* CCdN2 [R-3m], Al_C center, 1 in 16: r²SCAN substitutional energy 2.74 eV
* CdHgZn2S4 [Pm], Al substituting for Cd, 1 in 4: r²SCAN substitutional energy -0.19 eV
* IrTa4W3 [Pmmm], Nb_Ta center (next to 2 Ir and 6 W), 1 in 16: vdW-DF-C09 (remark: doubtful: it includes the strain energy of another functional's geometry) substitutional energy 0.16 eV
* CsHS [I4/m], Cl substituting for S, 1 in 8: HSE (remark: doubtful: it includes the strain energy of another functional's geometry) substitutional energy 1.27 eV